We ran r²SCAN on Va_N[0] in Nb6CN2 (P-3m1, No. 164) (36-atom cell, from the pure elements) (remark: doubtful: it includes the strain energy of another functional's geometry) and found that its energy of formation is 3.02 eV.

When the (110) surface of chalcopyrite Ga2PAs (I-42d) (17.7 Å film) is calculated with r²SCAN, the VBM depth below vacuum is 5.33 eV.

When a sheet of MoSeTe (P63mc) (1 layer) is calculated with r²SCAN (remark: doubtful), the CBM depth below vacuum is 3.38 eV.

We ran GGA-PBEsol on a (11-20)-oriented surface of 9R-zinc(II) sulfide (3.8 Å film) and found that its average nearest-neighbour interatomic distance is 2.238 Å, its slab thickness between the outermost nuclei is 2.245 Å and its minimum distance between any two atoms is 2.237 Å.